Q: What does PET-OMat-S (machine-learned potential) give for Zr2Co2Ag (Immm) (+1.5% biaxial strain in the (001) plane, other dimensions held)?
A: The energy relative to the unstrained cell is 6.914 meV/atom and the mean in-plane stress, positive in tension is 4.291 GPa.

Task: estimate the DFT (PBEsol) result for HfSi5C6 (R3, no. 146) (under biaxial strain of -3% in the (0001) plane).
Answer: energy relative to the unstrained cell 31.21 meV/atom and mean in-plane stress, positive in tension -15.29 GPa